DFT results

Within r2SCAN, orthorhombic O23 Rb6 Si10 (Amm2, No. 38) is found to have an elastic constant (C11) of 99.7 GPa, an elastic constant (C12) of -0.7 GPa, an elastic constant (C13) of 5.4 GPa, an elastic constant (C22) of 95.4 GPa, an elastic constant (C23) of 34.8 GPa and an elastic constant (C33) of 88.1 GPa.
orthorhombic ordered Mg$_{0.5}$Zn$_{0.5}$F$_{2}$ (Pnc2, No. 30) was studied in r2SCAN, where its elastic constant (C11) equals 174 GPa, its elastic constant (C12) equals 85.9 GPa, its elastic constant (C13) equals 71.6 GPa, its elastic constant (C22) equals 135 GPa, its elastic constant (C23) equals 88.2 GPa and its elastic constant (C33) equals 157 GPa.
orthorhombic ordered Sc$_{7}$Zr$_{0.5}$Ti$_{0.5}$ (Amm2, No. 38) was studied in r2SCAN, where its elastic constant (C11) equals 117 GPa, its elastic constant (C12) equals 25.7 GPa, its elastic constant (C13) equals 28.7 GPa, its elastic constant (C22) equals 118 GPa, its elastic constant (C23) equals 41.5 GPa and its elastic constant (C33) equals 113 GPa.
monoclinic Ba7 F8 In2 Se6 (C2/m, No. 12) was studied in r2SCAN, where its elastic constant (C46) equals -5.9 GPa.
monoclinic Au1 In1 Pd4 (C2/m, No. 12) was studied in r2SCAN, where its elastic constant (C11) equals 241 GPa, its elastic constant (C12) equals 140 GPa, its elastic constant (C13) equals 108 GPa, its elastic constant (C22) equals 237 GPa, its elastic constant (C23) equals 127 GPa and its elastic constant (C33) equals 252 GPa.
monoclinic S6 Sc1 Y3 (P2$_{1}$/m, No. 11) was studied in r2SCAN, where its elastic constant (C46) equals 3.8 GPa.
Within r2SCAN, orthorhombic Co2 Mg3 Sc2 (Cmmm, No. 65) is found to have an elastic constant (C11) of 85.7 GPa, an elastic constant (C12) of 45.1 GPa, an elastic constant (C13) of 52.1 GPa, an elastic constant (C22) of 81.6 GPa, an elastic constant (C23) of 31.2 GPa and an elastic constant (C33) of 95.3 GPa.
rhombohedral Ge2 Nd2 Zn15 (R$\bar{3}$m, No. 166) was studied in r2SCAN, where its elastic constant (C11) equals 134 GPa, its elastic constant (C12) equals 65.4 GPa, its elastic constant (C13) equals 51.4 GPa, its elastic constant (C33) equals 186 GPa, its elastic constant (C44) equals 61.7 GPa and its elastic constant (C14) equals 3.3 GPa.